* Mo3GaSe3 (P6_3/m), zinc-on-gallium substitution, substituted fraction x = 1/4: DFT-r2SCAN lattice parameter along the a axis 8.788 Å, lattice parameter c 4.508 Å, avg. dopant–NN distance (12 neighbors) 3.434 Å, change in average atomic volume 0.499 %
* Tl2CrF6 (P-3m1): DFT-PBEsol (remark: without LO-TO splitting) highest Γ-point phonon frequency 568 cm⁻¹